r2SCAN meta-GGA predicts that bismuthinite (Bi2S3) has an E_coh of 3.09 eV per atom. Experimentally, it has a cohesive energy of 1393.7 kJ/mol (298 K, standard enthalpy of atomisation).

r2SCAN meta-GGA predicts that rocksalt UO has an E_coh of 6.72 eV per atom.